| formula | space group | system | method | result |
|---|---|---|---|---|
| LaZrGe | I4/mmm | - | DFT (LDA) | density of states within about 0.4 eV of the Fermi level 1.252 states/eV per atom |
| CsCl-type CoSi | Pm-3m | Au substituting for Co, 1 in 16 | optB88-vdW | density of states within about 0.4 eV of the Fermi level 0.720 states/eV per atom; spin polarisation near the Fermi level -28.57 %; net spin moment of the cell 6.281 μB; largest spin moment on one atom 0.536 μB |
| AlIn2P3 | No. 8 | (010) surface plane, 6.1 Å thick | DFT (PBEsol) | calculated smallest direct gap 0.661 eV |
| GeNb2SiSb2 | P-4m2 | neutral Ge interstitial, 24-atom cell, from the pure elements | DFT (PBEsol) | formation energy 4.94 eV |
| Rh2BaGeP | No. 107 | (100) surface plane, 6.0 Å thick | DFT (PBEsol) | work function 3.54 eV |
| Ge8S3Se5 | P1 | neutral Ge interstitial, 32-atom cell, from the pure elements | rVV10 | formation energy 2.10 eV |
| GdNiSb | F-43m | - | DFT (r2SCAN) | largest spin moment on one atom 6.830 μB |
| Pd3PtSb | No. 12 | - | DFT (PBEsol) | lattice constant a 9.022 Å; lattice constant b 4.059 Å; lattice constant c 8.737 Å |